Simulation summary

SiO2 on Si0.75Ge0.25(001) strained to Si, Si dangling bond (backed by two Si and one Ge, a model of the Pb1 centre) with added S near the interface, 1.0 Å into the Si0.75Ge0.25 from interface 1
functional: r2SCAN
remark: one site in one model; shallow levels aren't counted; a lower structure may be missing; the passivant also bonds to other atoms; its rebonding leaves an atom further out short of a bond; its depth differs with its charge
stable charge state at the VBM of Si<sub>0.75</sub>Ge<sub>0.25</sub>: 0.00 e
stable charge state for the Fermi level at the Si<sub>0.75</sub>Ge<sub>0.25</sub> conduction band minimum: -1 e